Computed values

We ran PBEsol on niccolite (NiAs) and found that its density of states within about 0.2 eV of the Fermi energy is 0.603 states/eV per atom.